Simulation summary

Ba3Al2Si2 in Immm (+1% equibiaxial strain in (010)) was studied in GGA-PBEsol, where its density of states within about 0.2 eV of the Fermi level equals 0.521 states/eV per atom, its energy relative to the unstrained cell equals 1.319 meV/atom and its mean in-plane stress, positive in tension equals 0.803 GPa.